Calculated properties

The band of the N-C stretch of CH2 bonded to C and N (mixed with the rock of CH3 bonded to C; the higher in wavenumber of 2 such; one mode per cell) at the reacting site after the step Si-H* + Hf(NEt2)4 → Si-Hf(NEt2)3* + HNEt2 on H/Si(100)-(2×1) at 1 ML coverage (one H on each dimerized Si) (1.2 nm² cell) was studied in rev-vdW-DF2 (remark: the product may have lower forms), where its mean length of the stretching bonds equals 1.457 Å.

Within RPBE-D3//r²SCAN+rVV10, XeF₂ adsorption on clean P6_3mc ZnO(101̄0) (coverage 0.75 per nm², intact) (remark: not checked against measurements; at best metastable, as a reacted form is lower in r2SCAN+rVV10) is found to have an adsorption energy (negative if bound) of -0.64 eV.

the reaction IrCp(CO)2* → Ir(cyclo[CCHCHCHCH])(CO)2* + H* on Ir(111) precovered with 5.6 CO per nm² (1.61 nm² cell) was studied in harmonic transition-state theory on r²SCAN+rVV10//rev-vdW-DF2 (remark: the same calculation in rev-vdW-DF2 missed its lab check on clean surfaces' barriers; may be too fast, as any rise to the separated fragments isn't counted), where its log10 of the reaction probability per collision from the gas (300 °C, if the layer doesn't block it) equals 0.0.

A tantalum substitutional on hafnium complexed with an interstitial hydrogen atom in HZO (space group Pc, no. 7) (net spin 1 μB at charge -1 and 0 μB at charge -2, in a metastable form at charge -1) was studied in DD-r²SCAN, where its transition level above valence band (-1/-2) equals 5.17 eV and its transition level below conduction band (-1/-2) equals 1.16 eV.

A C atom (bonded to 3 H and In, and to Zr of the surface) of intact adsorbed InMe3 on clean m-ZrO₂(1̄11) (coverage 0.75 per nm²) was studied in r²SCAN ΔSCF on r²SCAN+rVV10 geometries (remark: not checked against measurements), where its core-level C 1s binding-energy shift (relative to C bonded to 3 H and In in gaseous InMe3) equals -0.97 eV, its initial-state part of the C 1s shift (relative to C bonded to 3 H and In in gaseous InMe3) equals 0.29 eV and its final-state (screening) part of the C 1s shift (relative to C bonded to 3 H and In in gaseous InMe3) equals -1.26 eV.

Within PBEsol ΔSCF on HSE06+D3(BJ) geometries, an O atom (bonded to 1 O at 1.46 Å and 3 Hf at 2.09 to 2.29 Å; 1.5 Å from the defect's centre; 2.4 Å into the amorphous HfO2 from the interface) at an O dangling bond (backed by three Hf) (charge +1; 1.5 Å into the amorphous HfO2 from the interface) in a stack of a-HfO₂ on monolayer MoS₂ (remark: atoms' shifts narrowly missed their lab check; one small model of the interface; the defect has rebonded away from its first site) is found to have a core-level O 1s binding-energy shift (relative to the same atom without the defect) of 3.07 eV, an initial-state part of the O 1s shift (relative to the same atom without the defect) of 3.22 eV and a final-state (screening) part of the O 1s shift (relative to the same atom without the defect) of -0.15 eV.

monolayer PbSnSeTe in the SnS structure (Sn, Te above, Pb, Se below) (uniform polarization reversal at fixed lattice, s is the path length over all atoms) was studied in r²SCAN+rVV10 (remark: not checked against measurements), where its energy relative to the start at s = 0.31 Å equals 1.0 meV per 4-atom cell, its energy relative to the start at s = 0.36 Å equals 0.3 meV per 4-atom cell and its energy relative to the start at s = 0.4 Å equals 0.0 meV per 4-atom cell.

Within r²SCAN+rVV10, single Zr atom on freestanding monolayer 1H-WS₂ with an O_S substitutional defect in the upper face (at the transition state for passing through) is found to have a height above the sheet's mid-plane of -0.76 Å, a Bader charge of Zr of 1.76 e, a Hirshfeld moment of Zr of 0.00 μB, a net spin moment of 0.0 μB, a shortest Zr-O distance of 2.04 Å and a shortest Zr-S distance of 2.36 Å.

Vacancy-assisted indium migration in titanium carbide (space group Fm3̄m, no. 225) (on C's site, paired with a vacancy of C) was studied in optB86b-vdW on r²SCAN geometries (remark: not checked against measurements; activation energies built on it missed their lab check), where its migration barrier (in all three dimensions) equals 3.10 eV and its top of the highest hop in which the guest moves (above the lowest guest-vacancy pair) equals 1.86 eV.

Within a mean-field microkinetic model on rev-vdW-DF2 (worse than guessing on published processes), a thermal ALD process for MoSi₂ with a MoO₂Cl₂ dose, then a SiH₃CH₃ dose, on Mo/Si-terminated tetragonal MoSi₂(110) (doses: 10 Pa for 2 s then 100 Pa for 10 s, with 5 s purges) (remark: this model missed its lab check; saturation is unsure, as dense layers rebuild the surface; no growth of MoSi2, with solid C favoured; that may be false, as this functional puts deposition too far uphill) is found to have a net Mo growth per cycle (100 °C) of 0.00 atoms/nm², a net Si growth per cycle (100 °C) of 0.00 atoms/nm², a net Mo growth per cycle (200 °C) of 0.00 atoms/nm², a net Si growth per cycle (200 °C) of 0.00 atoms/nm², a net Mo growth per cycle (300 °C) of 0.00 atoms/nm² and a net Si growth per cycle (300 °C) of 0.00 atoms/nm².

Within r²SCAN+rVV10, PH₃ on NH₂/H-terminated AlN(101̄0), one NH₂ per top Al and one H per top N (coverage 1.08 per nm², intact) is found to have a net Bader charge on the adsorbate of -0.01 e and a vacuum level shift on adsorption of 0.15 eV.

One impact of a neutral 75 eV Ar atom on bare W(110) (incident along the normal, aimed at a point 0.1 Å from the highest W atom, on a line that passes 0.10 Å from W at the top and 1.48 Å from W 2.1 Å below the top, slab at 0 K, depths below the host's highest atom, negative above it) was studied in r²SCAN molecular dynamics (remark: one trajectory, not a mean), where its kinetic energy of the slab (at 0.7 fs) equals 0.00 eV, its kinetic energy of the slab (at 4.1 fs) equals 0.00 eV, its kinetic energy of the slab (at 7.5 fs) equals 0.00 eV, its kinetic energy of the slab (at 10.9 fs) equals 0.00 eV, its kinetic energy of the slab (at 14.4 fs) equals 0.07 eV and its kinetic energy of the slab (at 18.5 fs) equals 9.33 eV.

Within DFT-r2SCAN, a Ga atom (bonded to 4 O; 3.84 Å from the defect) at an O vacancy with one H 2.4 Å away (charge -1; as H on metal; the missing O was bonded to 2 Ga and 1 Zn; the metals nearest to the vacant site are Ga at 1.5 Å, Zn at 1.7 Å, Ga at 2.1 Å, Ga at 2.6 Å and Ga at 2.9 Å) in a-Ga-Zn-O (cation ratio Ga:Zn = 5:1) (remark: such values missed their lab check; a learned potential made the glass; metals trap two of the electrons) is found to have a quadrupole coupling C_Q of ⁷¹Ga of -11.8 MHz and a field-gradient asymmetry η of 0.35.

A lithium substitutional on zinc complexed with an interstitial fluorine atom in IGZO (space group P2/m, no. 10) (Ga and Zn ordered in rows, charge -1, spin 1/2, about C1 symmetry, nucleus: In with 6 O at 2.14 to 2.23 Å, 5.04 Å from the atom with the most spin) was studied in DFT-HSE06 (remark: the isotropic part lacks core polarization), where its isotropic ¹¹⁵In hyperfine coupling a equals -3.97 MHz and its axial ¹¹⁵In hyperfine coupling b (A∥ = a + 2b) equals 0.17 MHz.

a Si dangling bond (backed by one Ge, one O and one Si) with added H near the interface of SiO2 on Si0.5Ge0.5(001) strained to Si (0.7 Å into the Si0.5Ge0.5 from interface 2) was studied in DFT-HSE06 (remark: one site in one model; a lower structure may be missing; this method missed its lab check), where its binding energy (positive if bound) relative to a free H atom (charge 0 before and after) equals 3.32 eV, its binding energy (positive if bound) relative to a free H atom (Fermi level at the VBM of Si0.5Ge0.5) equals 3.21 eV, its binding energy (positive if bound) relative to a free H atom (Fermi level at mid-gap of Si0.5Ge0.5) equals 3.32 eV and its binding energy (positive if bound) relative to a free H atom (Fermi level at the CBM of Si0.5Ge0.5) equals 3.32 eV.

An ordered monolayer of the thiol C11H22S (R-SH → RS* + ½ H2, R = undec-10-enyl) on pristine RuAl(110) was studied in r²SCAN+rVV10 on rev-vdW-DF2 geometries (remark: this kind of calculation missed its lab check; r2SCAN+rVV10's magnetism here may be an artefact), where its packing density with the lowest energy per molecule (out of 3.19, 3.99 and 5.32) equals 3.99 molecules/nm².

The reaction Se-Se + HF → Se-F + H-Se of one molecule with one Se-Se bond in As₂Se₃ glass (at one 2.35 Å bond picked for a low transition state, for a low product and as typical, with the attacked Se bonded to 1 Se and 1 As, and the leaving Se to 1 Se and 1 As at an angle of 101° to the bond, at the transition state) was studied in r²SCAN+rVV10 (remark: a learned potential made the glass; other bonds change too; the highest of 2 saddles; the attacked bond doesn't fully break), where its imaginary wavenumber with the rest of the glass held still equals 127 cm-1, its distance from the attacked Se to the leaving Se equals 2.48 Å, its distance from the attacked Se to the molecule's F equals 2.30 Å, its distance from the molecule's F to the transferred H equals 4.44 Å and its distance from the leaving Se to the transferred H equals 1.49 Å.

Within HSE06 at r²SCAN's lattice, a silicon substitutional on lanthanum complexed with a lanthanum vacancy in hexagonal lanthanum oxide (space group P3̄m1, no. 164) (charge -2, C1 but nearly Cs symmetry) is found to have a mean distance from Si to 4 O neighbours (for the defect's Si) of 1.653 Å.

Within r²SCAN on r²SCAN+rVV10 geometries, a surface O atom (bonded to Si, and to Al of the adsorbate; 0.4 Å below the adsorbate-free surface's top heavy atom) beside the adsorbed product of the step O-H* + (O)2AlMe* → (O)3Al* + CH4 (earlier: AlMe3 monomer binds at O-H and loses Me as CH4, then the grafted group loses Me as CH4 to another O-H) on amorphous SiO₂ surface at a coverage of 4.1 OH per nm² (coverage 0.69 per nm²) (remark: one small patch, and a learned potential made the glass; the surface is metastable, as it has a lower form; the product may have lower forms) is found to have a Bader charge of O (ground state) of -1.60 e and a Bader charge of O (with the core hole, counting its charge) of -0.87 e.

Within r²SCAN+rVV10, a germanium substitutional on tellurium in Mg₃CdTe₄ (space group P4̄3m, no. 215) (an ordered alloy) (remark: the spin is unsure) is found to have a local moment on the Ge atom (charge +1, in its PAW sphere) of 0.85 μB, a local moment on the Ge atom (charge 0, in its PAW sphere) of 0.56 μB and a local moment on the Ge atom (charge -1, in its PAW sphere) of 0.28 μB.

Within HISS, a magnesium substitutional on germanium in hexagonal germanium dioxide (net spin 4 μB at charge +2 and 3 μB at charge +1, in a metastable form at charge +2 and +1) (remark: the same atoms are lower as another defect; this method missed its lab check) is found to have a transition level above valence band (+2/+1) of 1.25 eV and a transition level below conduction band (+2/+1) of 5.66 eV.

defective CaTiO₃ in the perovskite structure with 1 O vacancy and 2 Ti-site In per 8 f.u. (lowest arrangement found, stress-free, space group P1, pseudocubic axes a ≤ b ≤ c) was studied in PBEsol on r²SCAN+rVV10 geometries (remark: not checked against measurements), where its mean Born effective charge of Ca along a equals 2.40 e, its mean Born effective charge of Ca along b equals 2.49 e, its mean Born effective charge of Ca along c equals 2.43 e, its mean Born effective charge of In along a equals 3.84 e, its mean Born effective charge of In along b equals 3.24 e and its mean Born effective charge of In along c equals 4.04 e.

Within a mean-field microkinetic model on r²SCAN+rVV10//rev-vdW-DF2 (worse than guessing on published processes), thermal ALD of CuAl on Al/Cu-terminated η2-CuAl(001) (axes b < c < a) from Cu(P(CH3)3)Cp, then Al(C2H5)3 (doses: 10 Pa for 2 s then 100 Pa for 10 s, with 5 s purges) (remark: this model missed its lab check; the precursor already loosens a ligand as it lands; the model has no sink for the precursor's carbon, so any that stays limits growth; growth, off the film's composition, with solid C favoured; the co-reactant alone keeps depositing its own metal) is found to have a net Al growth per cycle (300 °C) of 0.19 atoms/nm² and a net Cu growth per cycle (300 °C) of 0.53 atoms/nm².

Within rev-vdW-DF2//r²SCAN+rVV10, the reaction Zn* + F* + Hacac(g) → Zn(acac)* + HF(g) at a top Zn atom (originally bonded to 5 F) on ZnF₂ (101) surface (1.32 nm² cell) (remark: not checked against measurements) is found to have a reaction energy of the ligand's uptake of -0.38 eV.